[PBE] Mn3Sn (P63/mmc), spins alternating (0001) planes: volume = 13.9 Å³/atom
[HSE06] HfZrTiSe6, free-standing 2D crystal (remark: doubtful: the step to a band edge, which was taken from another method's bands, may not hold here): ionization energy = 5.71 eV
[SevenNet-l3i5 (machine-learned potential)] ScGaSi2O7 (C2): shear modulus (Hill average) = 67.93 GPa, Young's modulus (Hill average) = 178.1 GPa, Poisson's ratio (Hill average) = 0.311, longitudinal speed of sound in a polycrystal = 8.049 km/s, transverse speed of sound in a polycrystal = 4.216 km/s, elastic Debye temperature = 628.0 K
[LDA] PdNi (R-3m), +2% biaxial strain in the (0001) plane: calculated band gap = 0.00 eV